Crystal  System  Theory  d_min(Co-Co) in the cluster [Å]  Distance to the nearest surface O atom [Å]  Overall charge state of the cluster from Bader charge analysis [e]  net Hirshfeld spin moment of the cluster [Bohr magnetons]  E_adh (vs. isolated cluster at its as-adsorbed geometry, positive if bound) [eV]
a 5-atom Co cluster on α-cristobalite SiO2(101) with 4.9 single silanols per nm²  lowest heaped or upright form  r2SCAN+rVV10  2.26  2.03  0.13  11.0  1.58